First-principles data

1. trigonal Al4TeSe2S in P3m1: PBE0 theoretical largest Eg near the Fermi energy 1.999 eV, theoretical energy gap between occupied and unoccupied states 1.999 eV